Calculated properties

compound; symmetry; theory; bulk modulus B [GPa]
Cr2W; P63/mmc, no. 194; PBEsol; 298